DFT results

Q: What does RPBE give for NdNi2GeSi(103) [I4mm]?
A: The adsorption energy of N by RPBE is -0.48 eV.

Q: What does RPBE give for MgRh6Ge4(10-10) [P-6m2]?
A: The adsorption energy of N by RPBE is 0.70 eV, the adsorption energy of O by RPBE is 0.19 eV and the adsorption energy of N less that of O by RPBE is 0.51 eV.